DFT results

Within r2SCAN+D3(BJ), In₂La₂O₂SSe₃ (Pmc2₁, orthorhombic) is found to have a lowest ω_opt(Γ) (< 0 if imaginary) of -37.06 1/cm, a mean electronic dielectric constant ε_∞ of 7.301 and a polarization-averaged long-wavelength refractive index of 2.702.